DFT results

LDA predicts that Sr2P2O7 (space group C2/m) has a calculated electronic band gap of 4.76 eV.